HSE gives BaSr7Pb2Te10 [Amm2, orthorhombic] an energy of formation of -1.65 eV per atom. HSE predicts that CoAuSn4 [P4/mmm] (remark: doubtful: it includes the strain energy of another functional's geometry) has an energy of formation of 0.06 eV per atom. vdW-DF-cx gives Ge2SbTe2Se [Pm, monoclinic] (remark: doubtful: it includes the strain energy of another functional's geometry) an energy of formation of -0.05 eV per atom. r²SCAN gives SrCa8Pd6 [R-3, rhombohedral] an energy of formation of -0.55 eV per atom. HSE predicts that HfZr2Co3 [P-3m1, trigonal] (remark: doubtful: it includes the strain energy of another functional's geometry) has an energy of formation of -0.47 eV per atom. SevenNet-0 (machine-learned potential) gives Ti4Ni3PtGe4 [P-43m, cubic] an energy of formation of -0.72 eV per atom. optPBE-vdW predicts that Zn5TeS2Se2 [P1] has an energy of formation of -0.73 eV per atom. BLYP gives Hf2GaN [R-3m, rhombohedral] (remark: doubtful: it includes the strain energy of another functional's geometry) an energy of formation of -1.07 eV per atom.